{"formula": "Ti₂HgCaO₆", "sg": "I4̄2m", "xc": "G0W0@r2SCAN, before the exciton", "calculated G0W0 band gap without excitonic effects [eV]": 2.69}